First-principles data

B3LYP-D4/C-PCM with 12 explicit outer waters gives aqueous [Co(NH3)6]²⁺ (octahedral, quartet) (remark: a structure keeps a stray imaginary mode) an avg. d(Co–NH3) of 2.203 angstrom, a hydrogen-bond number N$_{HB}$ (donor: solute, acceptor: outer waters) of 6 and a no. of H-bonds accepted from outer H₂O of 0.00.